Computed values

In4 Mg3 N6 (P3̄m1) by DFT-HSE06 → calculated direct gap E_g^dir 0.11 eV
HP-bismuth sesquioxide by DFT-HSE06 → calculated direct gap E_g^dir 2.73 eV, crystal density 9.48 g/cm³, ΔE vs. competing phases 51 meV atom⁻¹; vs observed: Bi2O3 (bismite, P21/c): density = 9 g/cm³; Bi2O3 (β, tetragonal, P-421c): band gap = 2.58 eV
Cl1 I2 Y2 (C2/m) by DFT-HSE06 → calculated direct gap E_g^dir 1.06 eV, calculated band gap in the presence of spin-orbit coupling 0.92 eV
LaSiCN (Cmce) by DFT-HSE06 → calculated direct gap E_g^dir 1.50 eV, crystal density 5.74 g/cm³
Gd6Al9SiO23N (C2) by DFT-HSE06 → calculated direct gap E_g^dir 4.25 eV, calculated band gap in the presence of spin-orbit coupling 4.17 eV
Cu3PSe2S2 (Fmm2) by DFT-HSE06 → calculated direct gap E_g^dir 1.50 eV, calculated band gap in the presence of spin-orbit coupling 1.34 eV
Cd1 Cu2 Se3 Sn1 Te1 (Cm) by HSE06+D3 → calculated direct gap E_g^dir 0.75 eV, calculated band gap in the presence of spin-orbit coupling 0.65 eV, crystal density 6.03 g/cm³, ΔE vs. competing phases 10 meV atom⁻¹
Cd4 S7 Se1 Zn4 (P1) by DFT-HSE06 → calculated direct gap E_g^dir 2.59 eV, calculated band gap in the presence of spin-orbit coupling 2.55 eV
marcasite ferrous disulfide (Pnnm) by DFT-HSE06 → calculated direct gap E_g^dir 2.90 eV
perovskite lanthanum rhodium oxide by DFT-HSE06 → calculated direct gap E_g^dir 2.15 eV, calculated band gap in the presence of spin-orbit coupling 2.13 eV, crystal density 7.79 g/cm³, ΔE vs. competing phases -98 meV atom⁻¹; vs observed: band gap = 1.35 eV, band gap = 1.6 eV, density = 7.866 g/cm³ (perovskite, from unit-cell volume)
Sc₂SiO₅ (scandium monosilicate) (P2₁/c) by DFT-HSE06 → calculated direct gap E_g^dir 6.22 eV
Hf2 N2 Po1 (Immm) by DFT-HSE06 → calculated direct gap E_g^dir 1.02 eV, calculated band gap in the presence of spin-orbit coupling 0.74 eV
Bi1 Cs1 Te2 (P3̄m1) by DFT-HSE06 → calculated direct gap E_g^dir 1.80 eV, calculated band gap in the presence of spin-orbit coupling 0.74 eV
Hg2GeO4 (Fddd) by DFT-HSE06 → calculated direct gap E_g^dir 2.55 eV
Ga2 O5 Si1 (C2/c) by DFT-HSE06 → calculated direct gap E_g^dir 5.45 eV, calculated band gap in the presence of spin-orbit coupling 5.37 eV
CuAlS₂ (copper aluminium disulphide) (P3m1) by DFT-HSE06 → calculated direct gap E_g^dir 2.78 eV; vs observed: CuAlS2 (chalcopyrite, I-42d): band gap = 3.6 eV
Rb2NiAs2 (Cmcm) by DFT-HSE06 → calculated direct gap E_g^dir 1.59 eV, calculated band gap in the presence of spin-orbit coupling 1.55 eV
Mg4 N4 Ti1 (P1̄) by r2SCANh → calculated direct gap E_g^dir 3.01 eV, crystal density 3.15 g/cm³, ΔE vs. competing phases 35 meV atom⁻¹
K2 Mg1 Te2 (P4̄m2) by r2SCAN+rVV10 → calculated direct gap E_g^dir 2.11 eV
Mg3 Mo1 N4 (Pmn2₁) by DFT-HSE06 → calculated direct gap E_g^dir 4.33 eV, calculated band gap in the presence of spin-orbit coupling 4.24 eV
Al2 Cs3 F6 H3 (R3̄c) by DFT-HSE06 → calculated direct gap E_g^dir 6.65 eV
Pb2(PO4)Cl (P21/c) by DFT-r2SCAN → calculated direct gap E_g^dir 3.75 eV
Ga3 Na3 O12 Sb4 (I4̄3d) by DFT-HSE06 → calculated direct gap E_g^dir 4.73 eV
Hf1 O8 Si2 Th1 (C2/c) by DFT-HSE06 → calculated direct gap E_g^dir 7.16 eV, calculated band gap in the presence of spin-orbit coupling 7.10 eV